Computed values

formula  space group  case  functional  remark  result
CdSnAsSb  R3m  -  optB86b-vdW  doubtful: it includes the strain energy of another functional's geometry  E_form -0.02 eV/atom
Y₃Sc₂In₂N₇  R3m  titanium-on-yttrium substitution (TiY) (site 1 of 3), 1 in 9  r2SCAN+D3(BJ)-ATM  -  substitution energy 0.85 eV
CaCdPH  P6₃mc  -  PET-MAD-S 1.6 (machine-learned potential)  -  G_VRH 35.76 GPa; VRH-averaged elastic modulus E 87.26 GPa; C11 109.7 GPa; C12 33.62 GPa; C13 29.52 GPa; C33 72.94 GPa
ordered Ta₀.₅Nb₀.₅W₃  Imm2  -  SevenNet-l3i5 (machine-learned potential)  -  E_form -0.08 eV/atom
PtBr₂I₂  C2/m  tellurium-on-bromine substitution (TeBr), 1 in 10  HSE06+D3(BJ)  -  calculated max. energy gap near EF 0.373 eV; calculated highest occupied to lowest unoccupied eigenvalue gap 0.373 eV; cell spin magnetic moment 1 μ_B; largest on-site spin moment 0.484 μ_B
In₅Ge  -  (010) thin film, about 8 Å thick, with Sn for the outermost In  DFT-HSE06  doubtful  electronic DOS in a window of about ±0.2 eV centered on the Fermi energy 0.380 states/eV per atom
RuNiSi  -  (001) thin film, about 10 Å thick (on the ordered crystal's own axes), with Ir for the outermost Ni  optB88-vdW  -  electronic DOS in a window of about ±0.2 eV centered on the Fermi energy 0.896 states/eV per atom
Ca3AsP2  P-62m  Ga substituting for As, 1 in 6  DFT-PBEsol  doubtful: the moment doesn't fit the electron count, so bands are partly filled on this k-mesh  cell spin magnetic moment 1.75 μ_B; largest on-site spin moment 0.256 μ_B
MAX-phase Ti₂GaN  -  indium-on-titanium substitution (InTi), 2.78% In  r2SCAN+D3(BJ)-ATM  -  electronic DOS in a window of about ±0.4 eV centered on the Fermi energy 0.410 states/eV per atom
Sr2MgAu4Si3  P-4m2  -  DFT-HSE06  -  electronic DOS in a window of about ±0.4 eV centered on the Fermi energy 0.317 states/eV per atom
CsSrN₉  C2/c  neutral strontium monovacancy (VSr), 44-atom cell  DFT-r2SCAN  -  cell spin magnetic moment 2 μ_B; largest on-site spin moment 0.178 μ_B
TiO₂-II  Pbcn  calcium-on-titanium substitution (CaTi), 1 in 8  DFT-PBEsol  -  substitution energy 5.52 eV